Task: estimate the detailed balance with unit sticking on rev-vdW-DF2 result for WOBr adsorbed on W(110) (remark: this method missed its lab check on binding energies).
Answer: log10 of the rate constant for desorption in s⁻¹ at 200 °C -52.1, log10 of the rate constant for desorption in s⁻¹ at 300 °C -39.8 and log10 of the rate constant for desorption in s⁻¹ at 400 °C -31.1

Q: What does detailed balance with unit sticking on RPBE//rev-vdW-DF2 give for adsorbed Al(C₂H₅)F₂ on Al-terminated Al₃Ti(110) (remark: the same calculation in rev-vdW-DF2 missed its lab check on binding energies)?
A: The log10 of the rate constant for desorption in s⁻¹ at 200 °C is 6.4, the log10 of the rate constant for desorption in s⁻¹ at 300 °C is 8.4 and the log10 of the rate constant for desorption in s⁻¹ at 400 °C is 9.7.

Task: estimate the detailed balance with unit sticking on r2SCAN+rVV10//rev-vdW-DF2 result for a cyclo[CH(CH₃)CH₂CH₂CH₂CH₂] adsorbate on PtSi(011) with Si termination (axes b < a < c) (remark: the same calculation in rev-vdW-DF2 missed its lab check on binding energies).
Answer: log10 of the rate constant for desorption in s⁻¹ at 200 °C 10.9, log10 of the rate constant for desorption in s⁻¹ at 300 °C 11.8 and log10 of the rate constant for desorption in s⁻¹ at 400 °C 12.4

Q: What does detailed balance with unit sticking on optB88-vdW//rev-vdW-DF2 give for HCHO adsorbed on tetragonal MoSi₂(110) with mixed Mo/Si termination (remark: the same calculation in rev-vdW-DF2 missed its lab check on binding energies)?
A: The log10 of the rate constant for desorption in s⁻¹ at 200 °C is -1.8, the log10 of the rate constant for desorption in s⁻¹ at 300 °C is 1.6 and the log10 of the rate constant for desorption in s⁻¹ at 400 °C is 3.9.

Task: estimate the detailed balance with unit sticking on rev-vdW-DF2 result for RuCl₄/RuSi(110) (CsCl-type, Ru/Si-terminated) (remark: this method missed its lab check on binding energies).
Answer: log10 of the rate constant for desorption in s⁻¹ at 200 °C -27.2, log10 of the rate constant for desorption in s⁻¹ at 300 °C -19.4 and log10 of the rate constant for desorption in s⁻¹ at 400 °C -13.8

Q: What does detailed balance with unit sticking on optB88-vdW//rev-vdW-DF2 give for adsorbed Ta(CH₃)₃Cl₂ on Al-terminated Al₃Ta(110) (remark: the same calculation in rev-vdW-DF2 missed its lab check on binding energies; an adsorbed state has a lower form, perhaps behind a barrier)?
A: The log10 of the rate constant for desorption in s⁻¹ at 200 °C is 10.2, the log10 of the rate constant for desorption in s⁻¹ at 300 °C is 11.2 and the log10 of the rate constant for desorption in s⁻¹ at 400 °C is 12.0.

Q: What does detailed balance with unit sticking on optB88-vdW//rev-vdW-DF2 give for Sc(Me-amd)Cp2 adsorbed on Al/Sc-terminated Al3Sc(111) (Me-amd: N,N'-dimethylacetamidinate) (remark: the same calculation in rev-vdW-DF2 missed its lab check on binding energies)?
A: The log10 of the rate constant for desorption in s⁻¹ at 200 °C is 6.1, the log10 of the rate constant for desorption in s⁻¹ at 300 °C is 8.3 and the log10 of the rate constant for desorption in s⁻¹ at 400 °C is 9.9.

Q: What does detailed balance with unit sticking on r2SCAN+rVV10//rev-vdW-DF2 give for H2 adsorbed on Ni(111) (remark: the same calculation in rev-vdW-DF2 missed its lab check on binding energies)?
A: The log10 of the rate constant for desorption in s⁻¹ at 200 °C is 10.9, the log10 of the rate constant for desorption in s⁻¹ at 300 °C is 11.4 and the log10 of the rate constant for desorption in s⁻¹ at 400 °C is 11.7.

Q: What does detailed balance with unit sticking on rev-vdW-DF2 give for cyclo[CH2CH2CH2CH2CH2] adsorbed on Si-terminated ZrSi2(021) (axes c < a < b) (remark: this method missed its lab check on binding energies)?
A: The log10 of the rate constant for desorption in s⁻¹ at 200 °C is 11.9, the log10 of the rate constant for desorption in s⁻¹ at 300 °C is 12.5 and the log10 of the rate constant for desorption in s⁻¹ at 400 °C is 12.9.

Task: estimate the detailed balance with unit sticking on r2SCAN+rVV10//rev-vdW-DF2 result for CH₂CHCCH adsorbed on the Al/Rh termination of RhAl(110) (remark: the same calculation in rev-vdW-DF2 missed its lab check on binding energies).
Answer: log10 of the rate constant for desorption in s⁻¹ at 200 °C -9.1, log10 of the rate constant for desorption in s⁻¹ at 300 °C -4.2 and log10 of the rate constant for desorption in s⁻¹ at 400 °C -0.8

Q: What does detailed balance with unit sticking on optB88-vdW//rev-vdW-DF2 give for the SiCl₂ adsorbate on the Si termination of TiSi(210) (axis convention b < c < a) (remark: the same calculation in rev-vdW-DF2 missed its lab check on binding energies)?
A: The log10 of the rate constant for desorption in s⁻¹ at 200 °C is -7.8, the log10 of the rate constant for desorption in s⁻¹ at 300 °C is -3.5 and the log10 of the rate constant for desorption in s⁻¹ at 400 °C is -0.5.

Q: What does detailed balance with unit sticking on rev-vdW-DF2 give for the Al(iPrAMD)(C₂H₅)₂ adsorbate on (110)-oriented NiAl with a mixed Al–Ni outermost layer (iPr-amd: N,N'-diisopropylacetamidinate) (remark: this method missed its lab check on binding energies)?
A: The log10 of the rate constant for desorption in s⁻¹ at 200 °C is 9.3, the log10 of the rate constant for desorption in s⁻¹ at 300 °C is 10.9 and the log10 of the rate constant for desorption in s⁻¹ at 400 °C is 12.0.

Task: estimate the detailed balance with unit sticking on RPBE//rev-vdW-DF2 result for the C₂H₂ adsorbate on the Si termination of HfSi(210) (axis convention b < c < a) (remark: the same calculation in rev-vdW-DF2 missed its lab check on binding energies).
Answer: log10 of the rate constant for desorption in s⁻¹ at 200 °C 0.5, log10 of the rate constant for desorption in s⁻¹ at 300 °C 3.4 and log10 of the rate constant for desorption in s⁻¹ at 400 °C 5.4

Task: estimate the detailed balance with unit sticking on r2SCAN+rVV10//rev-vdW-DF2 result for BCl₃* on Ir(111) (remark: the same calculation in rev-vdW-DF2 missed its lab check on binding energies).
Answer: log10 of the rate constant for desorption in s⁻¹ at 200 °C 0.4, log10 of the rate constant for desorption in s⁻¹ at 300 °C 3.2 and log10 of the rate constant for desorption in s⁻¹ at 400 °C 5.1

Q: What does detailed balance with unit sticking on r2SCAN+rVV10//rev-vdW-DF2 give for SiI4 adsorbed on Si-terminated NbSi2(10-12) (remark: the same calculation in rev-vdW-DF2 missed its lab check on binding energies; some starts fell apart, so it may be short-lived)?
A: The log10 of the rate constant for desorption in s⁻¹ at 200 °C is 8.4, the log10 of the rate constant for desorption in s⁻¹ at 300 °C is 9.8 and the log10 of the rate constant for desorption in s⁻¹ at 400 °C is 10.7.

Q: What does detailed balance with unit sticking on r2SCAN+rVV10//rev-vdW-DF2 give for CH3C(CH2)CH3 adsorbed on Ru(10-11) (remark: the same calculation in rev-vdW-DF2 missed its lab check on binding energies)?
A: The log10 of the rate constant for desorption in s⁻¹ at 200 °C is -2.7, the log10 of the rate constant for desorption in s⁻¹ at 300 °C is 0.8 and the log10 of the rate constant for desorption in s⁻¹ at 400 °C is 3.2.

Task: estimate the detailed balance with unit sticking on r2SCAN+rVV10//rev-vdW-DF2 result for SiF4 adsorbed on Si-terminated C54-TiSi2(111) (remark: the same calculation in rev-vdW-DF2 missed its lab check on binding energies).
Answer: log10 of the rate constant for desorption in s⁻¹ at 200 °C 12.9, log10 of the rate constant for desorption in s⁻¹ at 300 °C 13.1 and log10 of the rate constant for desorption in s⁻¹ at 400 °C 13.2

Task: estimate the detailed balance with unit sticking on rev-vdW-DF2 result for BHCl2 adsorbed on Co(0001) (remark: this method missed its lab check on binding energies).
Answer: log10 of the rate constant for desorption in s⁻¹ at 200 °C -0.4, log10 of the rate constant for desorption in s⁻¹ at 300 °C 2.5 and log10 of the rate constant for desorption in s⁻¹ at 400 °C 4.6

Q: What does detailed balance with unit sticking on rev-vdW-DF2 give for CO₂ adspecies on the Si-terminated (011) surface of IrSi (cell axes b < a < c) (remark: this method missed its lab check on binding energies)?
A: The log10 of the rate constant for desorption in s⁻¹ at 200 °C is 6.3, the log10 of the rate constant for desorption in s⁻¹ at 300 °C is 8.0 and the log10 of the rate constant for desorption in s⁻¹ at 400 °C is 9.2.

Task: estimate the detailed balance with unit sticking on rev-vdW-DF2 result for adsorbed SiHI₃ on Si-terminated Mo₅Si₃(110) (remark: this method missed its lab check on binding energies).
Answer: log10 of the rate constant for desorption in s⁻¹ at 200 °C 8.5, log10 of the rate constant for desorption in s⁻¹ at 300 °C 9.9 and log10 of the rate constant for desorption in s⁻¹ at 400 °C 10.9

Task: estimate the detailed balance with unit sticking on rev-vdW-DF2 result for POF₃* on Mo(110) (remark: this method missed its lab check on binding energies).
Answer: log10 of the rate constant for desorption in s⁻¹ at 200 °C -1.9, log10 of the rate constant for desorption in s⁻¹ at 300 °C 1.3 and log10 of the rate constant for desorption in s⁻¹ at 400 °C 3.5

Q: What does detailed balance with unit sticking on rev-vdW-DF2 give for CH2CHCCH adsorbed on Mo/N-terminated β-Mo2N(001) (remark: this method missed its lab check on binding energies; the program warned about an electronic state)?
A: The log10 of the rate constant for desorption in s⁻¹ at 200 °C is -19.6, the log10 of the rate constant for desorption in s⁻¹ at 300 °C is -12.8 and the log10 of the rate constant for desorption in s⁻¹ at 400 °C is -8.1.

Task: estimate the detailed balance with unit sticking on r2SCAN+rVV10//rev-vdW-DF2 result for adsorbed cyclo[CH(SiCl₃)CHCHCHCH] on the Si-terminated NiSi₂(111) surface (remark: the same calculation in rev-vdW-DF2 missed its lab check on binding energies).
Answer: log10 of the rate constant for desorption in s⁻¹ at 200 °C 2.2, log10 of the rate constant for desorption in s⁻¹ at 300 °C 5.1 and log10 of the rate constant for desorption in s⁻¹ at 400 °C 7.2

Q: What does detailed balance with unit sticking on optB88-vdW//rev-vdW-DF2 give for CH4 adsorbed on Al-terminated γ-TiAl(110) (remark: the same calculation in rev-vdW-DF2 missed its lab check on binding energies)?
A: The log10 of the rate constant for desorption in s⁻¹ at 200 °C is 11.2, the log10 of the rate constant for desorption in s⁻¹ at 300 °C is 11.3 and the log10 of the rate constant for desorption in s⁻¹ at 400 °C is 11.3.